YAgSi (space group P-6m2) | GGA-PBEsol | elastic stiffness constant C13 69.84 GPa | elastic stiffness constant C33 87.43 GPa | elastic stiffness constant C44 62.95 GPa | direction-averaged Drude plasma frequency 4.686 eV | free-carrier plasma energy in the ab plane 3.934 eV | ωp ∥ c 5.909 eV
ScNbC2 (space group R-3m) | GGA-PBEsol | elastic stiffness constant C13 132.3 GPa | elastic stiffness constant C33 435.7 GPa | elastic stiffness constant C44 179.7 GPa | direction-averaged Drude plasma frequency 3.328 eV | free-carrier plasma energy in the ab plane 3.362 eV | ωp ∥ c 3.259 eV
HfNbC (space group R3m) | GGA-PBEsol | elastic stiffness constant C13 112.6 GPa | elastic stiffness constant C33 307.6 GPa | elastic stiffness constant C44 22.66 GPa | polycrystalline Poisson's ratio ν (Hill average) 0.371 | polycrystalline longitudinal elastic wave velocity vl 4.896 km s⁻¹ | vt (polycrystal) 2.215 km s⁻¹
Na3AuSe2 (space group R-3c) | GGA-PBEsol | elastic stiffness constant C13 15.68 GPa | elastic stiffness constant C33 64.77 GPa | elastic stiffness constant C44 11.55 GPa | polycrystalline Poisson's ratio ν (Hill average) 0.298 | polycrystalline longitudinal elastic wave velocity vl 3.006 km s⁻¹ | vt (polycrystal) 1.611 km s⁻¹
LiIn2AsS2 (space group I-4m2) | GGA-PBEsol | elastic stiffness constant C13 34.17 GPa | elastic stiffness constant C33 45.36 GPa | elastic stiffness constant C44 25.49 GPa | polycrystalline Poisson's ratio ν (Hill average) 0.303 | polycrystalline longitudinal elastic wave velocity vl 4.016 km s⁻¹ | vt (polycrystal) 2.135 km s⁻¹
MnCo2Al4 (space group R-3m) | HSE06 hybrid DFT (remark: not the ground state) | elastic stiffness constant C13 63.49 GPa | elastic stiffness constant C33 262.6 GPa | elastic stiffness constant C44 71.98 GPa | highest spin moment of any atom 3.811 Bohr magnetons | polycrystalline Poisson's ratio ν (Hill average) 0.245 | polycrystalline longitudinal elastic wave velocity vl 7.053 km s⁻¹
RbMg4Bi3 (space group P4/mmm) | GGA-PBEsol | elastic stiffness constant C13 10.61 GPa | elastic stiffness constant C33 32.35 GPa | elastic stiffness constant C44 5.16 GPa | polycrystalline Poisson's ratio ν (Hill average) 0.293 | polycrystalline longitudinal elastic wave velocity vl 2.621 km s⁻¹ | vt (polycrystal) 1.417 km s⁻¹
AuNiS2 (space group R-3m) | r2SCAN meta-GGA | elastic stiffness constant C13 75.87 GPa | elastic stiffness constant C33 344.7 GPa | elastic stiffness constant C44 15.08 GPa | polycrystalline Poisson's ratio ν (Hill average) 0.359 | polycrystalline longitudinal elastic wave velocity vl 4.330 km s⁻¹ | vt (polycrystal) 2.032 km s⁻¹